First-principles data

[ωB97M-V//ωB97X-D3(BJ)] I atom loss from gaseous SnCl2I to form SnCl2 (remark: not checked against measurements): bond dissociation energy D_0 = 0.69 eV
[r2SCAN-D4//ωB97X-D3(BJ)] gas-phase dissociation AlH(NEt2) → AlH + NEt2 (remark: not checked against measurements): bond dissociation energy D_0 = 2.57 eV
[PBE0-D3(BJ)//ωB97X-D3(BJ)] the gas-phase dissociation SeF2 → SeF + F (remark: not checked against measurements): bond dissociation energy D_0 = 3.47 eV
[PBE0-D3(BJ)//ωB97X-D3(BJ)] the gas-phase dissociation HOCl → ClO + H (remark: not checked against measurements): bond dissociation energy D_0 = 3.81 eV
[r2SCAN-D4//ωB97X-D3(BJ)] the gas-phase dissociation CoS2 → CoS + S (remark: not checked against measurements; a ground state's spin is unsure): bond dissociation energy D_0 = 2.86 eV
[PBE0-D3(BJ)//ωB97X-D3(BJ)] gas-phase dissociation Cu(NMe2) → Cu + NMe2 (remark: not checked against measurements): bond dissociation energy D_0 = 1.70 eV
[PBE0-D3(BJ)//ωB97X-D3(BJ)] gas-phase dissociation TaCl4(NHtBu) → TaCl4 + NHtBu (remark: not checked against measurements): bond dissociation energy D_0 = 3.40 eV
[r2SCAN-D4//ωB97X-D3(BJ)] Cl atom loss from gaseous YHCl2 to form YHCl (remark: not checked against measurements): bond dissociation energy D_0 = 5.36 eV
[B2GP-PLYP-D3(BJ)//ωB97X-D3(BJ)] gas-phase dissociation GaH2(NHMe) → GaH2 + NHMe (remark: not checked against measurements): bond dissociation energy D_0 = 3.74 eV
[B2GP-PLYP-D3(BJ)//ωB97X-D3(BJ)] I atom loss from gaseous WI3 to form WI2 (remark: not checked against measurements): bond dissociation energy D_0 = 3.30 eV
[B2GP-PLYP-D3(BJ)//ωB97X-D3(BJ)] Cl atom loss from gaseous CrOCl2 to form CrOCl (remark: not checked against measurements; spin-contaminated): bond dissociation energy D_0 = 4.00 eV
[PBE0-D3(BJ)//ωB97X-D3(BJ)] gas-phase dissociation Cu(vtms) → Cu + SiMe3(vinyl), vtms: vinyltrimethylsilane (remark: not checked against measurements): bond dissociation energy D_0 = 0.40 eV
[B2GP-PLYP-D3(BJ)//ωB97X-D3(BJ)] gas-phase dissociation GaMe3(PMe3) → GaMe3 + PMe3 (remark: not checked against measurements): bond dissociation energy D_0 = 0.84 eV
[ωB97M-V//ωB97X-D3(BJ)] cleavage of the InCl2–OCH2CF3 bond in gas-phase InCl2(OCH2CF3) (remark: not checked against measurements): bond dissociation energy D_0 = 3.14 eV
[B2GP-PLYP-D3(BJ)//ωB97X-D3(BJ)] the gas-phase dissociation SiOFBr → SiFBr + O (remark: not checked against measurements): bond dissociation energy D_0 = 5.41 eV
[B2GP-PLYP-D3(BJ)//ωB97X-D3(BJ)] cleavage of the CHF2–OCH3 bond in gas-phase CHF2OCH3, parent molecule: difluoromethyl methyl ether (remark: not checked against measurements): bond dissociation energy D_0 = 4.22 eV
[ωB97M-V//ωB97X-D3(BJ)] the gas-phase dissociation Ni(CO)(PF3) → Ni(PF3) + CO (remark: not checked against measurements): bond dissociation energy D_0 = 1.67 eV
[PBE0-D3(BJ)//ωB97X-D3(BJ)] cleavage of the HfCl3–SiH3O bond in gas-phase HfCl3(OSiH3) (remark: not checked against measurements): bond dissociation energy D_0 = 5.93 eV
[B2GP-PLYP-D3(BJ)//ωB97X-D3(BJ)] gas-phase dissociation Ga(vinyl) → Ga + C2H3 (remark: not checked against measurements): bond dissociation energy D_0 = 3.08 eV
[CCSD(T)//ωB97X-D3(BJ)] gas-phase dissociation SiMe2(NH2) → SiMe(NH2) + CH3 (remark: not checked against measurements): bond dissociation energy D_0 = 2.03 eV
[B2GP-PLYP-D3(BJ)//ωB97X-D3(BJ)] gas-phase dissociation Zr(OiPr)3 → Zr(OiPr)2 + OiPr (remark: not checked against measurements; a ground state's spin is unsure): bond dissociation energy D_0 = 5.39 eV
[B2GP-PLYP-D3(BJ)//ωB97X-D3(BJ)] gas-phase dissociation SiCl(OMe)2 → SiCl(OMe) + OCH3 (remark: not checked against measurements): bond dissociation energy D_0 = 2.91 eV
[CCSD(T)//ωB97X-D3(BJ)] the gas-phase dissociation RuO2Br2 → RuO2Br + Br (remark: not checked against measurements; some of this molecule's thresholds have a large triples correction): bond dissociation energy D_0 = 1.91 eV
[B2GP-PLYP-D3(BJ)//ωB97X-D3(BJ)] cleavage of the NH–CH bond in gas-phase HCNH, parent molecule: iminomethyl radical (remark: not checked against measurements): bond dissociation energy D_0 = 6.96 eV